Within RPBE, diffusion of In along the coincidence interface between Ir(111) and Ti-terminated TiN(111) (16:13 heterointerface supercell, azimuthal angle 13.9°, misfit strain of 0.8% and 0.8% accommodated in TiN) (remark: the same calculation in r2SCAN missed its lab check; an idealized interface; metastable, as the host can rebuild around the defect) is found to have a migration energy of the substitutional indium–iridium vacancy complex along [1̄01] of 2.37 eV and a migration energy of the substitutional indium–iridium vacancy complex along [12̄1] of 2.37 eV.